Simulation summary

SiP2 (Pbam), neutral Si vacancy (site 2 of 2), 48-atom cell | PBE+D3 (remark: doubtful: the moment doesn't fit the electron count, so bands are partly filled on this k-mesh) | M_tot per cell: 0.666 Bohr magnetons | maximum site-projected spin moment: 0.160 Bohr magnetons